Simulation summary

restructured form of amorphous Al<sub>2</sub>O<sub>3</sub> with F, one impact of a neutral 25 eV Ar atom, incident along the surface normal, impact point 0.1 Å from the centre of the widest gap among the topmost atoms, path 0.39 Å from Al at 1.4 Å below the top and 1.55 Å from O at 0.9 Å below the top, substrate at 0 K, depths relative to the highest host atom, positive downward by r2SCAN molecular dynamics (remark: one trajectory, not a mean; a learned potential made the glass) -> E<sub>kin</sub>,slab(t = 241.7 fs) 8.15 eV
bare Mo(110) slab, one impact of a neutral 50 eV Ar atom, impact along the surface normal, target point offset 0.1 Å from the center of the largest top-layer opening, initial lateral distances 1.56 and 1.72 Å to top Mo atoms, substrate temperature 0 K, depths referenced to the highest host atom, positive inward by r2SCAN molecular dynamics (remark: one trajectory, not a mean) -> E<sub>kin</sub>,slab(t = 209 fs) 14.45 eV, E<sub>kin</sub>,slab(t = 249.9 fs) 12.46 eV, E<sub>kin</sub>,slab(t = 549.7 fs) 9.67 eV
(100) face of Si<sub>0.5</sub>Ge<sub>0.5</sub> with a dimer reconstruction of 2×1 periodicity and one chemisorbed chlorine per dimer atom, one impact of a neutral 25 eV Xe atom, at normal incidence onto a 0 K slab, aimed 0.1 Å from the highest Si, flight line 0.64 Å from Cl (1.9 Å above the top) and 0.10 Å from Si (at the top), depth below the top host atom, heights above it negative by r2SCAN molecular dynamics (remark: one trajectory, not a mean) -> E<sub>kin</sub>,slab(t = 1.3 fs) 0.00 eV, E<sub>kin</sub>,slab(t = 11.6 fs) 0.00 eV, E<sub>kin</sub>,slab(t = 22.3 fs) 0.01 eV, E<sub>kin</sub>,slab(t = 33.4 fs) 0.45 eV, E<sub>kin</sub>,slab(t = 43.3 fs) 3.97 eV, E<sub>kin</sub>,slab(t = 46.2 fs) 5.83 eV
freestanding graphene, one impact of a neutral 25 eV Ar atom, impact along the surface normal, target point offset 0.1 Å from the center of the largest top-layer opening, initial lateral distances 1.32 and 1.36 Å to top C atoms, substrate temperature 0 K, depths referenced to the highest host atom, positive inward by r2SCAN molecular dynamics (remark: one trajectory, not a mean) -> E<sub>kin</sub>,slab(t = 71.4 fs) 13.51 eV, E<sub>kin</sub>,slab(t = 113 fs) 11.60 eV
bare Si(100), with buckled dimers (p(2×2)), one impact of a neutral 50 eV Ar atom, incident at 30° from the normal, on a line that passes 0.69 Å from Si at the top and 1.27 Å from Si 1.4 Å below the top, slab at 0 K, depths below the host's highest atom, negative above it by r2SCAN molecular dynamics (remark: one trajectory, not a mean) -> E<sub>kin</sub>,slab(t = 0.8 fs) 0.00 eV, E<sub>kin</sub>,slab(t = 5 fs) 0.00 eV, E<sub>kin</sub>,slab(t = 9.2 fs) 0.01 eV, E<sub>kin</sub>,slab(t = 13.5 fs) 0.14 eV, E<sub>kin</sub>,slab(t = 18.1 fs) 3.82 eV, E<sub>kin</sub>,slab(t = 19.1 fs) 7.30 eV
amorphous SiO<sub>2</sub> with free OH at a surface density of 1.4 groups/nm², one impact of a neutral 5 eV Cl atom, target at 0 K, bombarded at normal incidence, line of incidence 0.34 Å from O (0.6 Å below the surface) and 1.46 Å from Si (1.2 Å below), depth zero at the highest host atom, negative on the vacuum side by r2SCAN molecular dynamics (remark: the total energy wasn't well conserved; one trajectory, not a mean; a learned potential made the glass) -> E<sub>kin</sub>,slab(t = 1.3 fs) 0.00 eV, E<sub>kin</sub>,slab(t = 13.3 fs) 0.01 eV, E<sub>kin</sub>,slab(t = 25.3 fs) 0.05 eV, E<sub>kin</sub>,slab(t = 35.8 fs) 1.09 eV, E<sub>kin</sub>,slab(t = 41.8 fs) 2.32 eV, E<sub>kin</sub>,slab(t = 71.8 fs) 2.03 eV